DFT results

1. reaction CCCH2CHC(O)O* + O* → CCCH2CC(O)O* + OH* on the Ir(100) surface: rev-vdW-DF2 (remark: not checked against measurements) reaction energy with each species adsorbed separately -0.25 eV
2. a 6-atom Sn cluster on monolayer 1T-SnS2, unreacted with the surface: DFT-PBEsol (remark: the same calculation in r2SCAN+rVV10 missed its lab check) energy of the non-flat (heaped or upright) geometry referenced to the flat-lying geometry 0.04 eV
3. SiHCl3(ads) → SiHCl2(ads) + Cl(ads) on Si-terminated CoSi2(111), iPr-amd-precovered at 1.3 nm⁻², 1.49 nm² cell, iPr-amd: N,N'-diisopropylacetamidinate: harmonic transition-state theory on RPBE//rev-vdW-DF2 log10 k_b (s⁻¹ per site, unit coverages) at 300 °C -4.1, common logarithm of the reaction probability per surface collision from the gas phase at 300 °C, layer blocking not included -25.1
4. nickel monoaluminide (NiAl) (space group Pm-3m), Cr_{Al}, rich limits set by the pure elements or spontaneous vacancies, ignoring other compounds: DFT-r2SCAN (remark: not checked against measurements) heat of solution of bulk chromium at the Ni-rich limit 0.26 eV, heat of solution of bulk chromium at the Al-rich limit 1.32 eV
5. monoclinic hafnium dioxide, Hg_{Hf}, charge -1, spin 1/2, about C1 symmetry, nucleus: Hf with 7 O at 2.05 to 2.26 Å, 2.08 Å from the atom with the most spin: r2SCAN on HSE06 geometries Voronoi atomic spin population ρ -0.004 electrons
6. ordered Hf0.5Zr0.5O2 (space group Pc), Y_{Zr}-C_{O}, polar orthorhombic phase, Hf and Zr in alternate (001) planes, charge 0, spin 1/2, on the O site with 2 Hf and 1 Zr at a mean 2.11 Å, about C1 symmetry, nucleus: Zr with 7 O at 2.00 to 2.27 Å and 1 C at 2.73 Å, 2.73 Å from the atom with the most spin: r2SCAN on HSE06 geometries (remark: this charge is never the stable one; the isotropic part is numerically unsure by about 3 MHz; the isotropic part lacks core polarization; in a test radical the isotropic part was over 25% off the all-electron value) a_iso(⁹¹Zr) 5.33 MHz
7. wurtzite GaN alloyed with Ca and Ti at 16.7% and 16.7% of the cation sites, respectively, (0001) film at 0% biaxial strain, one quasi-random Ga32Ca8Ti8N48 cell, uniform polarization reversal through the layered hexagonal structure: DFT (LDA) (remark: not checked against measurements) ferroelectric switching barrier 364.0 meV per formula unit, energy of the polarization-reversed state with respect to the starting state, for a fixed dopant arrangement -0.2 meV per formula unit, half of the polarisation reversal 2P_s along the c-axis 122.5 μC/cm2
8. amorphous In-Ga-Zn-O (In:Ga:Zn = 2:1:1), O atom (bonded to 1 Ga and 3 Zn; 3.59 Å from the defect) at interstitial H (charge -1; as a hydroxyl; nearest metals Zn at 2.6 Å, Ga at 2.7 Å, In at 2.7 Å, In at 2.7 Å and Zn at 3.1 Å): HSE06 on r2SCAN geometries (remark: such values missed their lab check; a learned potential made the glass; it may ionize in a larger cell; metals trap two of the electrons, and in HSE06 such forms are almost never as stable as charge +1) ¹⁷O C_Q -2.36 MHz
9. α-cristobalite SiO2(101) with a single-silanol density of 4.9 nm⁻², band of the symmetric N-C stretch of CH3 bonded to N (one mode per cell) at the reacting site after the step O-Hf(C5H5)(NMe2)2* → O-HfH(C5H5)(NMe2)* + MeN=CH2 (earlier: HfCp(NMe2)3 binds at O-H and loses NMe2 as HNMe2), 1.6 nm² cell: r2SCAN+rVV10 (remark: not checked against measurements; the product may have lower forms) IR intensity per cell from the dynamic dipole normal to the surface 8.2 km/mol
10. clean InP (110) facet, neutral C atom on P's site, 1.47 nm² cell: r2SCAN+rVV10 (remark: this method missed its lab check) ΔE_seg(L6→L1, the top layer), negative for favourable segregation -0.16 eV, ΔE_seg from layer 6 to layer 2, negative when the atom prefers layer 2 -0.11 eV, E(layer 3) − E(layer 6) 0.09 eV, fourth-layer segregation energy, referenced to the sixth layer, negative if favourable -0.04 eV
11. SiHCl3* → SiHCl2* + Cl* on Si-terminated RhSi(011) (MnP type, b < a < c) with 10.1 F nm⁻² preadsorbed, 1.58 nm² cell: RPBE//rev-vdW-DF2 (remark: the surface itself rearranges; the layer rearranges into a lower form than its reference; the layer has a lower arrangement that the search missed; counts from the reactant's rearranged layer; the top may be too high, as its layer is in a higher form than the reactant's; may include a further rebuilding of the surface; the reactant is unbound in this method, so this means little) E_a from the adsorbed reactant 2.68 eV
12. reaction HfCp(NH)* + H* → Hf(NH)* + CpH* on Hf/N-terminated HfN(100): harmonic transition-state theory on RPBE//rev-vdW-DF2 (remark: the saddle is only one stage's, and another may be higher; DFT didn't follow the whole path) log10 of the forward rate constant in site⁻¹ s⁻¹ at 200 °C and unit coverages -13.4, log10 of the forward rate constant in site⁻¹ s⁻¹ at 300 °C and unit coverages -9.0, log10 of the forward rate constant in site⁻¹ s⁻¹ at 400 °C and unit coverages -5.9, log10 k_b (s⁻¹ per site, unit coverages) at 300 °C 9.3